## O4SbV (space group I41md, tetragonal)
r2SCAN results
density ρ: 5.96 g cm⁻³
cohesive energy Ec: 5.17 eV/atom
experiment: O4SbV (P42/mnm): density 5980 kg/m³

## FeO6Ra2Ta (space group P4/mmm, tetragonal)
PBE+U results
density ρ: 8.72 g cm⁻³